HSE run on GaIn5P4Sb2 (C222) finished: lowest optical phonon at the zone centre (negative if imaginary) = 49.11 cm⁻¹
MACE-MPA-0 (machine-learned potential) run on Zn3Cd3S2Te4 (P3m1) finished: lowest optical phonon at the zone centre (negative if imaginary) = 20.51 cm⁻¹